Calculated properties

Within DFT (LDA), RuI3 [P-31m] is found to have an electronic density of states near the Fermi level (within about 0.2 eV) of 1.242 states/eV per atom and a largest atomic spin magnetic moment of 0.000 Bohr magnetons. The (11-20) surface of Sc2Te3 [R-3] (14.1 Å film) was studied in hybrid DFT (HSE06), where its electron affinity (EA) equals 4.70 eV. A (10-10)-oriented surface of AuInY [P-62m] (19.8 Å thick layer) was studied in MVS, where its electronic density of states near the Fermi level (within about 0.2 eV) equals 0.524 states/eV per atom. LaOSe$_2$Te [P4/nmm] was studied in DFT (r2SCAN), where its volume equals 23.9 Å3/atom. Within hybrid DFT (HSE06), a (100)-oriented surface of Cs$_3$O$_4$Ta [I-42m] (15.3 Å thick layer) is found to have a surface energy per unit area of 0.28 J/m^2. CoHf$_5$Zn$_4$ [P4/mmm] was studied in DFT (r2SCAN), where its volume equals 17.2 Å3/atom. Within hybrid DFT (HSE06), a neutral vanadium antisite on the Ti site (site 3 of 3) in HfN$_5$Ti$_3$V [Cm] (30 atoms per supercell) is found to have an electronic density of states near the Fermi level (within about 0.4 eV) of 0.263 states/eV per atom. A (010) film of TiV6Mo5 (about 13 Å thick ({110} on the underlying cubic axes), with W for the outermost V) was studied in DFT (r2SCAN), where its electronic density of states near the Fermi level (within about 0.2 eV) equals 0.868 states/eV per atom. Within DFT (r2SCAN), NiAsO4 [I41md] is found to have a net magnetic moment μ of 0.17 μ_B/atom. V substituting for Mo in MoAl12 [Im-3] (1 in 4) was studied in DFT (r2SCAN) (remark: doubtful), where its electronic density of states near the Fermi level (within about 0.4 eV) equals 0.350 states/eV per atom. Within HISS, a (11-20)-oriented surface of CoIr [P-6m2] (6.6 Å thick layer) is found to have a net magnetic moment μ of 1.48 μ_B/atom. Within DFT (PBEsol), V$_{\mathrm{Sb}}^{×}$ in Cs$_5$CuSb$_2$ [R-3m] (32 atoms per supercell) (remark: doubtful) is found to have a total magnetization of the cell of 0.257 Bohr magnetons and a largest atomic spin magnetic moment of 0.018 Bohr magnetons. A (100)-oriented surface of AlInMg [P4/nmm] (6.2 Å thick layer) was studied in DFT (PBEsol), where its calculated electronic band gap equals 0.00 eV. Within AM05, In$_2$Li$_3$ [R-3m] is found to have an electronic density of states near the Fermi level (within about 0.2 eV) of 0.206 states/eV per atom. Within DFT (LDA), the (010) surface of IrNi5 [Amm2] (5.1 Å film) is found to have a net magnetic moment μ of 0.70 μ_B/atom. Ni$_2$O$_6$PdRh [R3] was studied in DFT (r2SCAN), where its electronic density of states near the Fermi level (within about 0.4 eV) equals 0.324 states/eV per atom, its spin polarization near E$_F$ equals 84.84 % and its largest atomic spin magnetic moment equals 1.461 Bohr magnetons. A neutral As vacancy in RaAs2O6 [P-31m] (27-atom cell, from the pure elements) was studied in DFT (r2SCAN), where its defect formation energy equals 11.68 eV. Within LAK, LiAlSe2 (110) [I-42d] (4.1 Å thick) (remark: doubtful: it includes the strain energy of another functional's geometry) is found to have a surface energy per unit area of 0.35 J/m^2. GaIn$_3$S$_3$Te [Pm] was studied in DFT (r2SCAN), where its E$_f$ equals -0.59 eV per atom. Pd substituting for Cu in AgCu4Bi [F-43m] (1 in 16) was studied in optB88-vdW (remark: doubtful: it includes the strain energy of another functional's geometry), where its substitutional energy equals -0.48 eV. Within hybrid DFT (HSE06), C$_{\mathrm{N}}$ (next to 3 Ta and 3 Ti) in N$_5$TaTi$_2$W$_2$ [P3m1] (1 out of 20) is found to have a substitutional energy of 1.80 eV. Within DFT (PBEsol), a (100)-oriented surface of Ba$_3$IrO$_7$ [P4/mbm] (11.6 Å thick layer) is found to have an electron work function of 4.57 eV. Y$_{\mathrm{i}}^{×}$ in AlS$_3$Y$_4$ [Cmmm] (supercell size: 32 atoms, reference: pure elements) was studied in DFT (PBEsol), where its defect formation energy equals 4.27 eV. Within DFT (PBEsol), a freestanding sheet of AgCl$_3$Co [Cmc2$_1$] (1-layer) (remark: not the ground state) is found to have a net magnetic moment μ of 0.60 μ_B/atom.